DFT results

When N interstitial at the (101) twin boundary in MnP-type NiSi (one solute atom per 1.01 nm²) is calculated with RPBE (remark: not checked against measurements), the segregation energy from an interstitial site in bulk NiSi (negative if bound) (most stable site) is -1.48 eV.